1. bare W(110), H2O adsorbed on a full inhibitor layer of (dimethylamino)dimethyl(octyl)silane (bound by SiMe2(nOct)(NMe2) → SiC11H26N* + CH3*; 1.3 per nm²), 1.48 nm² cell: RPBE//r2SCAN+rVV10 (remark: r2SCAN+rVV10 missed its lab check on layers' densities and losses) molecular adsorption energy (negative if bound) 0.39 eV
2. clean ruthenium (0001) surface, reaction Hf(NMe2)4 → C8H23HfN4* + H* (by C-H scission; Hf(NMe2)4 = tetrakis(dimethylamido)hafnium) at a full inhibitor layer of benzenethiol (bound by PhSH → C6H5S* + ½ H2; 1.9 per nm²), less one molecule per cell,, 1.57 nm² cell, gas at 10 Pa: transition-state theory on r2SCAN+rVV10 (remark: not checked against measurements; assumes that the H is carried off; with estimated vibrations) log10 of net reaction events per site per second at 150 °C, disregarding competing reactions 4.1, log10 of net reaction events per site per second at 250 °C, disregarding competing reactions 4.1, log10 of net reaction events per site per second at 350 °C, disregarding competing reactions 4.0
3. bare TiN(100), MoCl5 adsorbed on a full inhibitor layer of 1,2-ethanedithiol (bound by ethanedithiol → C2H5S2* + ½ H2; 3.4 per nm²), 1.78 nm² cell: transition-state theory on r2SCAN+rVV10 (remark: not checked against measurements; it binds more strongly between the inhibitors; its electronic state is in doubt; the adsorbed precursor is ionized, so this holds only at about one per cell; the reference layer relaxed to a lower form; with estimated vibrations) Ea(molecular desorption, 400 °C) in the Arrhenius rate law 1.83 eV, log10 A (s⁻¹), molecular desorption, 400 °C 16.8, log10 of the rate constant for non-dissociative desorption in s⁻¹ at 250 °C -0.8, log10 of the rate constant for non-dissociative desorption in s⁻¹ at 400 °C 3.1, log10 of the rate constant for non-dissociative desorption in s⁻¹ at 550 °C 5.6
4. amorphous HfO2 with 6.7×10¹⁴ OH/cm², trimethylindium adsorbed on a full inhibitor layer of aniline (bound by aniline + OH* → C6H6N* + H2O; 4.2 per nm²), less one molecule per cell,, 1.19 nm² cell: transition-state theory on optB88-vdW//r2SCAN+rVV10 (remark: not checked against measurements; one patch of a glass that a learned potential made; with estimated vibrations) Ea(molecular desorption, 250 °C) in the Arrhenius rate law 0.77 eV, log10 of the rate constant for non-dissociative desorption in s⁻¹ at 150 °C 7.2, log10 of the rate constant for non-dissociative desorption in s⁻¹ at 250 °C 8.9, log10 of the rate constant for non-dissociative desorption in s⁻¹ at 350 °C 10.1
5. clean copper (111) surface, RuO4 adsorbed on a full inhibitor layer of octylphosphonic acid (bound by OctPO3H2 → PC8H18O3* + ½ H2; 5.4 per nm²), 1.48 nm² cell: r2SCAN+rVV10 (remark: not checked against measurements) molecular adsorption energy (negative if bound) -0.50 eV
6. amorphous SiO2 with 4.1 OH per nm², reaction O-[C3H9Si]* + CoCp(CO)2 → O-Co(CO)2* + [C3H9Si]C5H5 (CoCp(CO)2 = dicarbonyl(cyclopentadienyl)cobalt) at a full inhibitor layer of (dimethylamino)trimethylsilane (bound by SiMe3(NMe2) + H* → SiC3H9* + C2H7N; 2.8 per nm²), less one molecule per cell,, 1.45 nm² cell: HSE06-D3(BJ)//r2SCAN+rVV10 (remark: not checked against measurements; from a constrained structure, not a true saddle; one patch of a glass that a learned potential made; the slab has a lower form) ETS − E(separated reactants) 3.76 eV, energy barrier with respect to the adsorbed state 4.43 eV